First-principles data

WO2 (Fm-3m), -0.5% biaxial strain in the (001) plane by HSE06 → theoretical band gap 0.0 eV
CuNiO2 (C2/m), +1% biaxial strain in the (001) plane, other dimensions held by LDA → theoretical band gap 0.0 eV [measured: CuNiO2 (phase not stated): band gap 2.4 eV (sol-gel film, grain size 115 nm)]
Sc2InAlN4 (P2/m) by PBEsol (remark: doubtful) → hole mass (harmonic mean over directions) 0.465 m_e
VAuGa (P-62m), on the lattice of VIrGa by r2SCAN → density of states within about 0.2 eV of the Fermi level 0.778 states/eV per atom, spin polarisation near the Fermi level 77.45 %, largest spin moment on one atom 2.264 μB